Simulation summary

K3ZnFe2F9 (C2) by r2SCAN+U -> formation energy -2.81 eV/atom
NiFeSe4 (P2_1/c, monoclinic) by DFT-r2SCAN -> formation energy -0.30 eV/atom
MgRh4ZnAl2 (P4/mmm, tetragonal) by DFT-r2SCAN -> formation energy -0.88 eV/atom
Ho2Co3Ge5 (C2/c, monoclinic) by DFT-r2SCAN -> formation energy -0.53 eV/atom
NiRh2Cu (Pmm2, orthorhombic) by DFT-r2SCAN -> formation energy 0.07 eV/atom
FeRuRhSi (F-43m, cubic) by DFT-r2SCAN -> formation energy -0.52 eV/atom
Ca2Pd3GaGe4 (P-4m2, tetragonal) by DFT-r2SCAN -> formation energy -0.63 eV/atom
Sc6Ge2PTe3 (C2/m, monoclinic) by DFT-r2SCAN -> formation energy -1.32 eV/atom
PrDyO2(OH)2 (Pm, monoclinic) by DFT-r2SCAN -> formation energy -2.79 eV/atom
Ta2Nb6Mo (P-1, triclinic) by DFT-r2SCAN -> formation energy -0.02 eV/atom
EuZrF7 (P2_1, monoclinic) by DFT-r2SCAN -> formation energy -4.00 eV/atom
Pd8Sn2As (P4/mmm, tetragonal) by DFT-r2SCAN -> formation energy -0.49 eV/atom
BaAg2SiSeS3 (Cm, monoclinic) by DFT-r2SCAN -> formation energy -1.03 eV/atom
Pr2O2IBr (P4mm, tetragonal) by r2SCAN+rVV10 -> formation energy -3.06 eV/atom
Cs2LiCu2Br6 (C2/m) by r2SCAN+rVV10 -> formation energy -1.23 eV/atom
MnCrSnO6 (P4_2nm, tetragonal) by r2SCAN+U -> formation energy -1.90 eV/atom